{"compound": "α-Al2O3", "space_group": "R-3c", "system": "nitrogen–hafnium complex (N_O–Hf_Al), charge +1, spin 1/2, about C1 symmetry, nucleus: O with 3 Al at 1.85 to 2.02 Å and 1 Hf at 1.97 Å, 4.06 Å from the atom with the most spin", "method": "HSE06", "principal ¹⁷O hyperfine value (smallest in size) [MHz]": -1.83, "principal ¹⁷O hyperfine value (middle in size) [MHz]": -1.95, "principal ¹⁷O hyperfine value (largest in size) [MHz]": -10.7, "core-polarization part of the isotropic ¹⁷O hyperfine coupling [MHz]": 2.32}
{"compound": "monoclinic HfO2", "space_group": "P21/c", "system": "Mg on Hf's site next to Sn on Hf's site, charge -1, spin 1/2, about C1 symmetry, nucleus: O with 1 Sn at 2.04 Å and 2 Hf at 2.07 to 2.18 Å, 2.72 Å from the atom with the most spin", "method": "HSE06", "remark": "this charge is never the stable one", "principal ¹⁷O hyperfine value (smallest in size) [MHz]": -0.53, "principal ¹⁷O hyperfine value (middle in size) [MHz]": -0.89, "principal ¹⁷O hyperfine value (largest in size) [MHz]": -21.9, "core-polarization part of the isotropic ¹⁷O hyperfine coupling [MHz]": 5.62}